Calculated properties

MoFeNiRh (I-4m2, No. 119)
functional: r²SCAN
main component V<sub>zz</sub> of the EFG tensor at Ni: -0.16 ×10²¹ V/m²
Ni quadrupolar asymmetry parameter η<sub>Q</sub>: 0.00
magnitude of the Ni quadrupole coupling constant: 0.633 MHz
maximum nickel nuclear quadrupole resonance (NQR) frequency: 0.316 MHz
main component V<sub>zz</sub> of the EFG tensor at Rh: -1.15 ×10²¹ V/m²
Rh quadrupolar asymmetry parameter η<sub>Q</sub>: 0.00

Zr<sub>3</sub>Ti<sub>2</sub>Sn<sub>3</sub> (P6<sub>3</sub>/mcm, No. 193)
functional: r²SCAN
volume per atom: 21 Å3/atom

Pa<sub>2</sub>NHTe<sub>2</sub> (Ibam, No. 72)
functional: HSE06
maximum absolute site-projected moment within Pa spheres: 0.75 Bohr magnetons

MgCrF<sub>5</sub> (Immm, No. 71)
functional: r2SCAN+U
3d-projected electron count per Cr site in the occupied bands: 3.8
chromium 3d band centre (filled states only, valence band top at zero): -2.13 eV
2p-projected electron count per F site in the occupied bands: 5.7
fluorine 2p band centre (filled states only, valence band top at zero): -3.76 eV

C<sub>16</sub>H<sub>4</sub>F<sub>8</sub>S<sub>4</sub> (P2<sub>1</sub>/c, No. 14)
functional: r2SCAN+rVV10
hull distance: 363 meV/atom
cohesive energy (E<sub>coh</sub>): 5.13 eV atom⁻¹
D<sub>calc</sub>: 2.03 g/cm³

Ca2RuGe2 (C2/m)
functional: r²SCAN
volume per atom: 22 Å3/atom

Rb<sub>2</sub>Ac<sub>2</sub>PaS<sub>6</sub> (C2/m, No. 12)
functional: r2SCAN+rVV10
on-site magnetic moment m_Pa: 0.91 Bohr magnetons

Ag5(BF4)2F4 (P-1)
functional: r²SCAN
bandgap pressure coefficient α<sub>P</sub>: -17.1 meV/GPa
calculated volumetric deformation potential of the energy gap: 0.68 eV
calculated rate of change of the minimum vertical gap with the natural logarithm of volume: 0.70 eV
volume scaling exponent of the magnetic moment: 0.25
modulus of hydrostatic compression: 39.9 GPa

TlCu(SO<sub>4</sub>)<sub>2</sub> (P-3, No. 147)
functional: r²SCAN
electron effective mass in the ab plane: 7.1 m_e
electron effective mass m<sub>e</sub>* along the c direction: 7.6 m_e

Y3Pt4Al2 (C2/m)
functional: r²SCAN
main component V<sub>zz</sub> of the EFG tensor at Al: 3.85 ×10²¹ V/m²
Al quadrupolar asymmetry parameter η<sub>Q</sub>: 0.15
magnitude of the Al quadrupole coupling constant: 13.6 MHz
maximum aluminum nuclear quadrupole resonance (NQR) frequency: 4.07 MHz

Mg<sub>3</sub>Rh<sub>2</sub>Au (Cmmm, No. 65)
functional: r²SCAN
interband ε<sub>2</sub> at 3 eV: 9.7
interband ε<sub>2</sub> at 5 eV: 4.1

Tl<sub>5</sub>NbS<sub>4</sub>Cl<sub>2</sub> (Amm2, No. 38)
functional: r2SCAN+rVV10
electron effective mass m<sub>e</sub>* along the c direction: 0.97 m_e
m<sub>e</sub>* along b: 1.0 m_e
m<sub>e</sub>* along a: 15 m_e